DFT results

r²SCAN gives Re on Ir's site in amorphous Ir45Ta55 (mean over sites) (remark: not checked against measurements; a learned potential made the glass; only 2 sites gave a value; sites were chosen for an easy hop of the host's atom) a solute–vacancy binding energy for an adjacent Ir vacancy (positive = attraction) of -0.06 eV and an E_m (hop into adjacent Ir vacancy) of 1.00 eV.

PBEsol on r2SCAN geometries predicts that substitutional hafnium on an iridium site in a-Ir45Ta55 (mean over sites) (remark: not checked against measurements; a learned potential made the glass; only 1 site gave a value; sites were chosen for an easy hop of the host's atom) has a solute–vacancy binding energy for an adjacent Ir vacancy (positive = attraction) of -0.01 eV.